Task: estimate the r2SCAN molecular dynamics result for one impact of a neutral 25 eV Ar atom on clean Si(100)-p(2×2) (buckled dimers) + 13.5 F/nm² (target at 0 K, bombarded at normal incidence, line of incidence 0.72 Å from F (1.0 Å above the surface) and 1.81 Å from Si (0.2 Å deep), depth zero at the highest host atom, negative on the vacuum side) (remark: one trajectory, not a mean).
Answer: projectile–nearest-atom separation at 41 fs 2.16 Å, projectile–nearest-atom separation at 55.1 fs 2.10 Å, projectile–nearest-atom separation at 105 fs 2.77 Å, projectile–nearest-atom separation at 158.2 fs 2.63 Å, projectile–nearest-atom separation at 185.2 fs 2.78 Å and projectile–nearest-atom separation at 238.8 fs 3.31 Å

Q: What does r2SCAN molecular dynamics give for one impact of a neutral 5 eV H atom on rearranged form of amorphous Si3N4 with NH2 and NH (incident along the normal, on a line that passes 1.12 Å from N 4.2 Å below the top and 0.41 Å from Si 5.2 Å below the top, slab at 0 K, depths below the host's highest atom, negative above it) (remark: one trajectory, not a mean; a learned potential made the glass)?
A: The projectile–nearest-atom separation at 55.4 fs is 2.71 Å.